First-principles data

Task: estimate the HSE06 result for the (110) surface of CdSn3Te4 (space group P4/mmm) (9.3 Å film) (remark: doubtful).
Answer: electron affinity 3.83 eV

Q: What does HSE06 give for a BaAl2Te4(1 0 1) slab (space group No. 125) (7.8 Å film)?
A: The electron affinity is 3.11 eV.

Q: What does vdW-DF2 give for a Sr2PtH6(1 1 0) slab (space group No. 64) (7.7 Å film)?
A: The electron affinity is 2.29 eV.

Q: What does PBEsol give for a NaTlO2(1 0 1) slab (space group No. 141) (4.3 Å film)?
A: The electron affinity is 3.34 eV.

Q: What does LAK give for a NaGaAs(0 0 1) slab (space group No. 12) (21.3 Å film)?
A: The electron affinity is 2.23 eV.

Task: estimate the PBEsol result for a HgGa2Po4(1 0 1) slab (space group No. 121) (5.5 Å film).
Answer: electron affinity 3.96 eV

Q: What does HSE06 give for a (110) film of Cs2In2As2S (about 12 Å thick (on the ordered crystal's own axes), with Tl for the outermost Cs)?
A: The electron affinity is 3.17 eV.

Task: estimate the HSE06 result for a CaPtH4(0 0 1) slab (space group No. 71) (10.2 Å film).
Answer: electron affinity 4.34 eV

Task: estimate the r2SCAN+rVV10 result for a Ta2VO6(1 0 0) slab (space group No. 136) (7.1 Å film) (remark: not the ground state).
Answer: electron affinity 4.62 eV

Task: estimate the PBEsol result for a CsVCl6(0 1 0) slab (space group No. 12) (10.3 Å film).
Answer: electron affinity 6.19 eV

Task: estimate the LDA result for a Cd2ZnS3(10-10) slab (space group No. 186) (10.4 Å film).
Answer: electron affinity 4.67 eV

Q: What does PBEsol give for the (010) surface of Cs2SrSn2Se4 (space group C2/m) (6.3 Å film) (remark: doubtful: the cells may differ in a second way, such as a distortion that only some of them made, so their differences needn't come from the stated change)?
A: The electron affinity is 2.71 eV.